First-principles data

At the r²SCAN level, PtSiP in #61 shows an average partial charge on platinum by Bader partitioning of -1.00 e, an average partial charge on silicon by Bader partitioning of 1.50 e and an average partial charge on phosphorus by Bader partitioning of -0.50 e.
According to r²SCAN, Y4IrInGe4 in C2/m has an Y 4d contribution to N(EF) in states per eV per Y atom of 0.42, an Ir 5d contribution to N(EF) in states per eV per Ir atom of 0.26, an In 5s contribution to N(EF) in states per eV per In atom of 0.020, an In 5p contribution to N(EF) in states per eV per In atom of 0.14, a Ge 4s contribution to N(EF) in states per eV per Ge atom of 0.011 and a Ge 4p contribution to N(EF) in states per eV per Ge atom of 0.10.
At the r²SCAN level, Tb₆Al₃Si in #140 shows a Tb 5d contribution to N(EF) in states per eV per Tb atom of 0.67, an Al 3p contribution to N(EF) in states per eV per Al atom of 0.20 and a Si 3p contribution to N(EF) in states per eV per Si atom of 0.16.
At the r²SCAN level, ZrFeIr₄Zn₂ in #123 shows a real part of the dielectric function at 633 nm of 9.5 and an imaginary part of the dielectric function at 633 nm of 26.
At the r²SCAN level, Ca2MnIr4Ga3 in P-4m2 shows a plasma frequency of 2.40 eV, an rms electron group velocity at EF of 3.55 ×10⁵ m/s, a figure of merit ρ0λ of 34.0 ×10⁻¹⁶ Ω m², a smallest principal plasma frequency of 1.62 eV, an ωp,max of 2.70 eV and a ρλ product along the best axis of 27.4 ×10⁻¹⁶ Ω m².
According to r²SCAN, CrFeNi in #107 has an average partial charge on chromium by Bader partitioning of 0.59 e, an average partial charge on iron by Bader partitioning of 0.03 e and an average partial charge on nickel by Bader partitioning of -0.62 e.
At the r²SCAN+U level, SnVF₄ in #65 shows an electron effective mass m* of 0.72 m_0.
At the r²SCAN level, Sc₈Ag₂In in #12 shows a net magnetic moment μ of 0.00 Bohr magnetons per atom.
According to r²SCAN+U, Li₃Cr₃SiO₈ in #166 has a largest sphere-integrated spin magnetisation of 2.42 μB.
At the r²SCAN level, Y2PdPtGa4 in Amm2 shows a formation energy of -0.93 eV/atom.
According to r²SCAN, Ru-99 Moessbauer spectrometry of RuZn in #129 has a chemical isomer shift of Ru relative to ruthenium metal of -0.17 mm/s, a Ru Mössbauer quadrupole coupling constant e²qQ of -0.10 mm/s, an electric field gradient Vzz at Ru of -1.32 ×10²¹ V/m² and an asymmetry parameter η of the Ru EFG tensor of 0.00.
According to r²SCAN, BaLaGa₃O₇ in #35 has a number of electrons in occupied 5p states per Ba atom of 5.9, a mean energy of the filled barium 5p states measured from the valence band edge of -9.82 eV, a number of electrons in occupied 5d states per La atom of 1.1, a mean energy of the filled lanthanum 5d states measured from the valence band edge of -1.98 eV, a number of electrons in occupied 4f states per La atom of 0.2 and a mean energy of the filled lanthanum 4f states measured from the valence band edge of -1.15 eV.